{"formula": "hydroxylated α-cristobalite SiO2(101) (single silanols, 4.9 OH/nm²)", "case": "band of the O-H stretch of weakly hydrogen-bonded OH bonded to Si (the lower in wavenumber of 2 such; one mode per cell) at the reacting site before the step Sn-O-H* + HfCl4 → Sn-O-HfCl3* + HCl (earlier: SnCl4 binds at O-H and loses Cl as HCl, then H2O replaces the grafted group's Cl with OH, releasing HCl (three times)), cell covering 1.6 square nanometres", "xc": "DFT-PBEsol", "d_avg of the bonds involved in the stretching mode [angstrom]": 0.986}
{"formula": "a-Si3N4 surface (4.3 NH2 nm⁻², 4.3 NH nm⁻²)", "case": "band of the antisymmetric N-H stretch of NH2 bonded to Si (the higher in wavenumber of 2 such; one mode per cell) at the reacting site before the step N-H* + SiMe3(NMe2) → N-SiMe3* + HNMe2, cell covering 1.2 square nanometres", "xc": "r2SCAN+rVV10", "remark": "one small patch, and a learned potential made the glass", "d_avg of the bonds involved in the stretching mode [angstrom]": 1.011, "Cartesian spring constant between the bonded atoms along the internuclear axis [eV/Å²]": 41.9}
{"formula": "amorphous InGaZnO4 with 6.9 OH/nm²", "case": "band of the antisymmetric Al-C stretch of CH3 bonded to Al (mixed with the skeletal bend at Al bonded to two C and two O; one mode per cell) at the reacting site after the step O-H* + AlMe3 → O-AlMe2* + CH4, cell covering 1.2 square nanometres", "xc": "DFT-PBEsol", "remark": "one small patch, and a learned potential made the glass; the product may have lower forms", "d_avg of the bonds involved in the stretching mode [angstrom]": 1.972}